DFT results

optB88-vdW predicts that AuAsO4 (I-4) (remark: doubtful: it includes the strain energy of another functional's geometry) has a ΔH_f of -0.54 eV atom⁻¹.

DFT-r2SCAN gives In2SSe2 (Imm2) (remark: doubtful: two programs disagree under PBEsol; without LO-TO splitting) a highest Γ-point phonon frequency of 344 cm^-1.